Calculated properties

Crystal & Method & Remark & Result \\
\hline
single Ni adatom on a pseudomorphic Ni overlayer one atomic layer thick on Cu(100) & transition-state theory on RPBE with PBEsol's prefactor & not checked against measurements; the added element's arrangement is assumed & single-path hopping rate in the most favourable direction at 25 °C 0.0044 s⁻¹; single-path hopping rate in the most favourable direction at 100 °C 4.6 s⁻¹; single-path hopping rate in the most favourable direction at 250 °C 12000 s⁻¹; single-path hopping rate in the most favourable direction at 400 °C 1e+06 s⁻¹ \\
Ru monomer on a pseudomorphic Pd monolayer supported on Ru(0001) & transition-state theory on r²SCAN+rVV10 & not checked against measurements; the added element's arrangement is assumed & single-path hopping rate in the most favourable direction at 25 °C 3.3e+10 s⁻¹; single-path hopping rate in the most favourable direction at 100 °C 7.5e+10 s⁻¹ \\
individual Mo adatom on Ta(110) at +3% (tensile) in-plane biaxial strain & transition-state theory on PBEsol with r²SCAN+rVV10's prefactor & not checked against measurements & single-path hopping rate in the most favourable direction at 25 °C 0.52 s⁻¹; single-path hopping rate in the most favourable direction at 100 °C 200 s⁻¹; single-path hopping rate in the most favourable direction at 250 °C 180000 s⁻¹; single-path hopping rate in the most favourable direction at 400 °C 7.8e+06 s⁻¹ \\
a single Ru adatom on one layer of pseudomorphic Ta on Mo(110) & transition-state theory on PBEsol with r²SCAN+rVV10's prefactor & not checked against measurements; the added element's arrangement is assumed & single-path hopping rate in the most favourable direction at 25 °C 1.2 s⁻¹; single-path hopping rate in the most favourable direction at 100 °C 350 s⁻¹; single-path hopping rate in the most favourable direction at 250 °C 220000 s⁻¹; single-path hopping rate in the most favourable direction at 400 °C 7.7e+06 s⁻¹ \\
isolated Mo adatom on W(110) whose top layer contains Mn at a fraction of 1/4 & transition-state theory on RPBE with PBEsol's prefactor & not checked against measurements; the added element's arrangement is assumed & single-path hopping rate in the most favourable direction at 25 °C 2e-05 s⁻¹; single-path hopping rate in the most favourable direction at 100 °C 0.055 s⁻¹; single-path hopping rate in the most favourable direction at 250 °C 440 s⁻¹; single-path hopping rate in the most favourable direction at 400 °C 65000 s⁻¹ \\
C adatom on Co(0001) & transition-state theory on r²SCAN+rVV10 with RPBE's prefactor & this method missed its lab check on barriers & single-path hopping rate in the most favourable direction at 25 °C 2.7e+10 s⁻¹; single-path hopping rate in the most favourable direction at 100 °C 8.9e+10 s⁻¹; single-path hopping rate in the most favourable direction at 250 °C 3.6e+11 s⁻¹ \\
Mo monomer on the bare TiN(111) surface with Ti termination & transition-state theory on r²SCAN+rVV10 with rev-vdW-DF2's prefactor & this method missed its lab check on barriers; the program warned about an electronic state; the slab's magnetism may be an artefact & single-path hopping rate in the most favourable direction at 25 °C 1.4e+09 s⁻¹; single-path hopping rate in the most favourable direction at 100 °C 6.4e+09 s⁻¹; single-path hopping rate in the most favourable direction at 250 °C 3.6e+10 s⁻¹; single-path hopping rate in the most favourable direction at 400 °C 9.2e+10 s⁻¹ \\
one Ir adatom on Ir(111) with substitutional Ga at x = 0.25 in the first atomic layer & transition-state theory on RPBE with r²SCAN+rVV10's prefactor & not checked against measurements; the added element's arrangement is assumed & single-path hopping rate in the most favourable direction at 25 °C 7.6e+06 s⁻¹; single-path hopping rate in the most favourable direction at 100 °C 1e+08 s⁻¹; single-path hopping rate in the most favourable direction at 250 °C 2e+09 s⁻¹; single-path hopping rate in the most favourable direction at 400 °C 1e+10 s⁻¹ \\